Simulation summary

Compound  System  Method  Remark  Result
amorphous oxide of In and Ga in the atomic ratio 1:1  O vacancy (charge +1; the missing O was bonded to 1 In and 2 Ga; nearest metals Ga at 1.7 Å, Ga at 1.7 Å, In at 2.6 Å, In at 3.6 Å and In at 3.9 Å)  LAK on r²SCAN geometries  not checked against measurements; a learned potential made the glass; this form is never the stable one in HSE06  standard deviation of the whole ESR pattern from In, Ga and H hyperfine splittings 61.5 mT; standard deviation of the whole ESR pattern from In, Ga and H hyperfine splittings (without the nucleus that adds most) 27.7 mT; participation ratio of the spin (as a share of a cell of about 180 atoms) 0.043
Si-terminated IrSi(011) slab (axes b < a < c) carrying adsorbed SiCl2F2  -  r²SCAN+rVV10//rev-vdW-DF2  the same calculation in rev-vdW-DF2 missed its lab check  adsorption energy (negative if bound) -0.46 eV; formation energy (against HF(g), SiH4(g), HCl(g) and H2(g)) -4.88 eV
(101) surface of α-cristobalite SiO2 with a single-silanol density of 4.9 nm⁻²  N atom (in C6H20HfN3O3Zr; bonded to 2 C and Zr; one of 3 alike) of the adsorbed product of the step Hf-O-H* + Zr(NMe2)4 → Hf-O-Zr(NMe2)3* + HNMe2 (earlier: HfCl4 binds at O-H and loses Cl as HCl, then H2O replaces the grafted group's Cl with OH, releasing HCl (three times)), coverage 0.61 per nm²  PBEsol ΔSCF on r²SCAN+rVV10 geometries  not checked against measurements; the product may have lower forms  core-level N 1s binding-energy shift (relative to N bonded to 2 C and Zr in gaseous Zr(NMe2)4) 0.14 eV
gaseous CuC10H21N2 in the saturated vapor over solid Cu2(C10H21N2)2 (C10H21N2 has SMILES CCC(C)N=C(C)[N-]C(C)CC)  molecular crystal, space group C2/c, 2 formula units per primitive cell, an ordered model of a disordered crystal  PBE0-D4//rev-vdW-DF2  the same calculation in rev-vdW-DF2 missed its lab check on differences between like compounds; melting and decomposition are ignored; this method overstates metal-organics' vapor pressures, on average over tenfold; the crystal's structure is less sure, from a coarse mesh; a very soft mode may overstate the entropy and pressure  mole fraction (at the temperature where the vapor pressure is 1 Torr) 7.5e-22
Sc–Te pair (neutral atoms, isolated)  lowest electronic state found, positive if the Te end is positive  scalar-relativistic r²SCAN  -  dipole moment (2 Å apart) -4.56 D; dipole moment (2.2 Å apart) -5.06 D
reaction Ru(dmbd)(CO)3* → Ru(CO)3* + dmbd* on Ru(0001) precovered with 7.5 O per nm²  1.59 nm² cell, dmbd: 2,3-dimethylbutadiene  rev-vdW-DF2  this method missed its lab check on clean surfaces' barriers; an adsorbed state may be short-lived; a lower path may have been missed; only an estimate, as no saddle converged  activation barrier from the adsorbed reactant 1.70 eV
a-InGaZnO4  O atom (bonded to 3 In and 1 Zn; 2.58 Å from the defect) at an O vacancy holding one H (charge +1; as H on metal; the missing O was bonded to 2 In and 2 Zn; nearest metals In at 2.0 Å, Zn at 2.2 Å, Zn at 2.2 Å, In at 2.6 Å and Zn at 3.2 Å)  r²SCAN  such values missed their lab check; a learned potential made the glass; the sign means little, as η is near 1  quadrupole coupling C_Q of ¹⁷O 2.51 MHz; field-gradient asymmetry η 0.97
gas-phase reaction Hf(NMe2)4(PH3) → Hf(NMe2)4 + PH3  -  ωB97M(2)//PBE0-D3(BJ)  not checked against measurements  bond dissociation enthalpy at 298 K 17.2 kJ/mol
HF2⁻ attack on an Al(OH)2(H2O)-NHAl(OH)2(H2O) cluster representing AlN with Al–N bond rupture in aqueous medium  3 further explicit waters, etchant at 1 mol/L, a path on which the metal first binds the new group  ωB97M-V/C-PCM//B3LYP-D4  this method missed its lab check; the change with temperature is unreliable; the metal has fewer neighbors than in many solids, so may react far more easily than its film; the metal may hold too few waters; ωB97M-V's barriers on metals are below measured ones; forms with a further bridge, which can be much lower, were left out  log10 of the Eyring rate per bond in s⁻¹ (80 °C, 1 mol/L of etchant) 5.5
adsorbate-free Cu(111) surface  ordered monolayer of the carboxylic acid C13H26O2 (R-COOH → RCOO* + ½ H2, R = dodecyl), 5.21 molecules per nm², 2 per cell  r²SCAN+rVV10 on rev-vdW-DF2 geometries  not checked against measurements  reaction energy per molecule (from the uncoated surface and the gas, negative if favourable) -1.78 eV; work function of the uncoated surface 4.95 eV
amorphous In-Ga-Zn-O (In:Ga:Zn = 1:4:1)  O atom (bonded to 1 In and 3 Ga; to 1 In and 2 Ga without the defect; 2.43 Å from the defect) at an O vacancy holding one H (charge +1; as H on metal; the missing O was bonded to 3 Ga; nearest metals Ga at 1.8 Å, Ga at 2.0 Å, Ga at 2.2 Å, Ga at 3.1 Å and Zn at 3.1 Å)  LAK on r²SCAN geometries  such values missed their lab check; a learned potential made the glass  quadrupole coupling C_Q of ¹⁷O 2.64 MHz
hydrogenated amorphous silicon carbide (SiC:H) with 42% H (modelled as Si40C44H60)  reaction Si-CH3 + H2O → Si-OH + CH4 of one molecule with one Si-CH3 bond, at one 1.89 Å bond picked as typical, with the attacked Si bonded to 4 C, and the leaving C to 3 H and 1 Si at angles of 104°, 109° and 122° to the bond  PBE0-D3(BJ) on r²SCAN+rVV10 geometries  the glass is a bond-switching model  calculated gap of the cell at Γ (before the molecule comes) 4.32 eV; calculated gap of the cell at Γ (with the molecule beside it, before it reacts) 4.32 eV; calculated gap of the cell at Γ (at the transition state) 4.30 eV; calculated gap of the cell at Γ (in the product) 4.32 eV
alpha-Al2O3  oxygen divacancy (V_O–V_O), charge 0  r²SCAN  such values missed their lab check, which had only other elements  initial-state Al 2p binding-energy shift from the perfect crystal (mean over 2 atoms 1.3 Å from the defect's centre) -0.16 eV; initial-state Al 2p binding-energy shift from the perfect crystal (mean over 2 atoms 2.8 Å from the defect's centre) -0.02 eV; initial-state Al 2p binding-energy shift from the perfect crystal (mean over 2 atoms 3.0 Å from the defect's centre) 0.05 eV
wz-ZnO with a cation-site Be concentration of 8.33%  (0001) film at +2% biaxial strain, one quasi-random Zn44Be4O48 cell  LDA  not checked against measurements  static permittivity perpendicular to c (at fixed strain) 9.49; static permittivity along c (at fixed strain) 10.32
amorphous oxide of In and Zn in the atomic ratio 1:1  O atom (bonded to 2 In and 2 Zn; 3.24 Å from the defect) at interstitial H (charge +1; as a hydroxyl; nearest metals Zn at 2.3 Å, Zn at 2.5 Å, In at 2.7 Å, Zn at 2.7 Å and In at 2.9 Å)  LAK on r²SCAN geometries  such values missed their lab check; a learned potential made the glass; includes a lasting rearrangement of the glass; the sign means little, as η is near 1  quadrupole coupling C_Q of ¹⁷O 1.31 MHz
In_Ge substitutional impurity in free-standing monolayer GeSe with a puckered honeycomb lattice  -  rev-vdW-DF2  a lower bound, as the guest's own compounds aren't counted; not checked against measurements  formation energy when neutral (Ge-rich, with In from solid In) 0.04 eV; formation energy when neutral (Se-rich, with In from solid In) -0.25 eV